Rh4Pd2Sn2B (I4/mmm); r²SCAN; 4d-projected local density of states at the Fermi level per eV per rhodium atom: 1.20; 4d-projected local density of states at the Fermi level per eV per palladium atom: 0.76; 5s-projected local density of states at the Fermi level per eV per tin atom: 0.029; 5p-projected local density of states at the Fermi level per eV per tin atom: 0.034; 2p-projected local density of states at the Fermi level per eV per boron atom: 0.025
Zr4PtC2 (Cmcm); r²SCAN; formation enthalpy: -0.95 eV/atom